First-principles data

Task: estimate the PBEsol result for tetragonal SnZr2CGe2 (I-4m2, tetragonal).
Answer: average volume per atom 23.2 Å³ per atom